Calculated properties

PBEsol on HSE06 geometries gives the complex formed by a substitutional Al impurity at the Si site and a substitutional Sn impurity at the Si site in quartz (silica) (P3_221) (charge +1, spin 1, about C1 symmetry, nucleus: O with 1 Si at 1.68 Å and 1 Al at 1.79 Å, 2.76 Å from the atom with the most spin) (remark: HSE06, which gave the structure, may spread the hole too far) an isotropic ¹⁷O hyperfine coupling a of -7.96 MHz, an axial ¹⁷O hyperfine coupling b (A∥ = a + 2b) of -33.4 MHz, a quadrupole coupling eQVzz/h of ¹⁷O of -5.67 MHz and a net spin on the atom (in its Voronoi cell) of 0.454 electrons.